## Lu2Si2O7 (lutetium pyrosilicate) (C2/m, No. 12), vacancy on the Si sublattice, at the chemical potential limit most favorable to the defect
r2SCAN with HSE06 band edges results
formation energy with Fermi level at valence band top (charge -2): 12.73 eV
formation energy with Fermi level at valence band top (charge -3): 16.86 eV
formation energy with Fermi level at valence band top (charge -4): 20.63 eV

## MgZn2O3 (Imm2, No. 44), Mg self-interstitial, at the chemical potential limit most favorable to the defect
r2SCAN with HSE06 band edges results
remark: further charges may be stable
formation energy with Fermi level in mid gap: 1.75 eV

## 8H-silicon carbide (P6_3mc, No. 186), As on the Si site, on the 2b lattice site, (x, y, z) = (1/3, 2/3, 0.38)
r2SCAN with HSE06 band edges results
remark: further charges may be stable
transition level above valence band (+1/0): 2.60 eV
transition level below conduction band (+1/0): 0.05 eV
experiment: SiC (4H, P63mc): defect level below the conduction band = 127 meV, or 0.127 eV (for As, donor, cubic site)

## 1T-platinum disulfide, Eu on the Pt site, at the chemical potential limit most favorable to the defect
r2SCAN+rVV10 with HSE06 band edges results
remark: further charges may be stable
formation energy with Fermi level in mid gap: 2.67 eV

## NiPt3Si4 (P2_1/m, No. 11), (10-1) face, terminated by PtSi over Pt
r²SCAN results
surface energy: 1.67 J/m2

## Sr2Zn2O2SeS (P3m1, No. 156), vacancy on the Sr sublattice, 1b position, (x, y, z) = (1/3, 2/3, 0.49), growth chemical potentials giving the defect its lowest E_form
r2SCAN with HSE06 band edges results
formation energy with Fermi level at valence band top (charge +4): 1.21 eV
formation energy with Fermi level at valence band top (charge -1): 4.97 eV
formation energy with Fermi level at valence band top (charge -2): 6.04 eV

## SrCaZn2F8 (I-4), (001) surface, ending in 2 F over CaZn, from the bulk band edges
r²SCAN results
ionization energy: 8.78 eV

## CaMgGe2O6 (C2/c, No. 15), (010) face, terminated by MgO2 over CaO2
r²SCAN results
tensile surface stress averaged over directions: 0.8 N/m